Calculated properties

DD-PBE0 on HSE06 geometries run on 4H-silicon carbide, platinum interstitial, 4H polytype, charge -1, spin 1/2, about C1 symmetry, nucleus: C with 4 Si at 1.85 to 1.89 Å, 1.85 Å from the atom with the most spin finished: isotropic ¹³C hyperfine coupling a = 25.1 MHz, axial ¹³C hyperfine coupling b (A∥ = a + 2b) = 4.03 MHz, net spin on the atom (in its Voronoi cell) = 0.046 electrons
r2SCAN on HSE06 geometries run on diamond (carbon), arsenic–carbon complex (As_C–C_i), charge 0, spin 1/2, about Cs symmetry, nucleus: C with 4 C at 1.45 to 1.59 Å, 2.27 Å from the atom with the most spin, mean of 2 alike (remark: its atoms moved far from the named sites; in a test radical the isotropic part was over 25% off the all-electron value) finished: isotropic ¹³C hyperfine coupling a = 32.4 MHz, axial ¹³C hyperfine coupling b (A∥ = a + 2b) = 3.56 MHz